Calculated properties

Task: estimate the PBEsol ΔSCF on r2SCAN+rVV10 geometries result for a C atom (bonded to 3 H and Si; one of 3 alike) of intact adsorbed trimethyl(pyrrolidino)silane on amorphous HfO2 with 6.7 OH per nm² (coverage 0.84 per nm²) (remark: its lab check passed, but had no case like this; one small patch, and a learned potential made the glass).
Answer: carbon 1s ionisation energy referred to the adsorbate-free surface's vacuum level after calibration against a single measured line 289.06 eV

Task: estimate the HSE06 ΔSCF on r2SCAN+rVV10 geometries result for a C atom (in C7H19HfN2O; bonded to 3 H and C; one of 2 alike) of the adsorbed product of the step O-Hf(NEtMe)3* + MeOH → O-Hf(NEtMe)2(OMe)* + HNEtMe (earlier: Hf(NEtMe)4 binds at O-H and loses NEtMe as HNEtMe) on OH-terminated α-cristobalite SiO₂(101) bearing 4.9 single Si–OH groups per square nanometer (0.61 nm⁻² coverage) (remark: its lab check passed, but had no case like this; the product may have lower forms).
Answer: carbon 1s ionisation energy referred to the adsorbate-free surface's vacuum level after calibration against a single measured line 289.66 eV